DFT results

1. KOs(PO4)2 [R-3, #148]: r²SCAN Curie Weiss temperature -123 K
2. Li2CrO2F [P-3m1, #164]: r²SCAN+U shifted to the HSE06 gap refractive index at 589 nm (across c) 1.90, refractive index at 589 nm (along c) 1.78
3. TiSiTe3 [R-3, #148]: r²SCAN+rVV10 nearest neighbours (Si–Si) 2.28 Å, nearest neighbours (Si–Te) 2.51 Å, nearest neighbours (Ti–Te) 2.86 Å
4. MoCrPt6 [P4/mmm]: r²SCAN reflectance (450 nm) 64 %, reflectance (550 nm) 63 %, reflectance (633 nm) 61 %, reflectance (650 nm) 62 %